Computed values

Compound  Space group  Theory  Remark  Result
Y2ScZrBi4  P2/m  r2SCAN+rVV10  -  Y 4d orbital occupancy per atom 2.0; Sc 3d orbital occupancy per atom 1.8; DOS-weighted average of E − EF over occupied Sc 3d states -2.39 eV; Zr 4d orbital occupancy per atom 2.9; DOS-weighted average of E − EF over occupied Zr 4d states -2.62 eV; Bi 6s orbital occupancy per atom 1.6
Co₂In₅La₄  P2/m  DFT-r2SCAN  -  avg. Bader charge (La) 1.25 e; avg. Bader charge (Co) -0.91 e; avg. Bader charge (In) -0.64 e
V2ZnN  P63/mmc  DFT-r2SCAN  metallic, and in good metals electrons carry most of the heat  electronic thermal conductivity κe at room temperature estimated using the Wiedemann-Franz law 19 W/m·K; B/G 1.45; longitudinal elastic wave velocity (vl) 7.09 km s⁻¹; transverse wave speed cT 4.25 km s⁻¹; Debye sound velocity vD 4.70 km s⁻¹; Debye temperature TD 618 K; theoretical minimum κL 1.7 W/m·K
Al₁₁CrLa  C2/m  DFT-r2SCAN  -  plasma frequency 3.92 eV; root mean square (RMS) electron velocity on the Fermi surface 5.04 ×10⁵ m/s; λ × ρ0 17.3 ×10⁻¹⁶ Ω m²; minimum unscreened plasma frequency 2.56 eV; largest principal value of ωp 4.60 eV; ρλ along the most favorable axis 12.9 ×10⁻¹⁶ Ω m²
Ru  R-3m  DFT-r2SCAN  -  bandwidth of hyperbolic dispersion 0.00 eV; mean imaginary part of the interband dielectric function from 800 to 2500 nm 69
NaLiCaCl4  Imma  r2SCAN+rVV10  -  Li quadrupolar coupling constant CQ (absolute value) 0.043 MHz; max. NQR freq. (Li) 0.024 MHz; electric field gradient Vzz at Ca -1.08 ×10²¹ V/m²; EFG asymmetry (Ca) 0.23; Ca quadrupolar coupling constant CQ (absolute value) 1.06 MHz; max. NQR freq. (Ca) 0.226 MHz
FePa₂Th  Cmcm  DFT-r2SCAN  -  Th 6d projected DOS at the Fermi level (states/eV per Th atom) 0.52; Th 5f projected DOS at the Fermi level (states/eV per Th atom) 0.27; Pa 6d projected DOS at the Fermi level (states/eV per Pa atom) 0.52; Pa 5f projected DOS at the Fermi level (states/eV per Pa atom) 1.01; Fe 3d projected DOS at the Fermi level (states/eV per Fe atom) 0.40
Al₂B₂₈Sr  P1  DFT-r2SCAN  -  hole mass along an axis tilted 19° from [11̄0] 0.70 m0; effective mass of holes at 19° to the ab-plane normal 1.3 m0; hole mass along an axis tilted 6° from [110] 4.7 m0
BaNa₂Np₂O₇  I4/mmm  DFT-r2SCAN  -  in-plane (ab) electron effective mass 4.0 m0
Ag₃Au₂Zr₂  Cmmm  DFT-r2SCAN  -  average volume per atom 19 Å³/atom
AuBi₂La  I4/mmm  r2SCAN+rVV10  -  C11 99.2 GPa; C12 47.8 GPa; C13 57.7 GPa; C33 76.9 GPa; C44 23.2 GPa; C66 38.4 GPa
La₂RhZn  P2/m  DFT-r2SCAN  -  mean imaginary part of the interband dielectric function from 800 to 2500 nm 33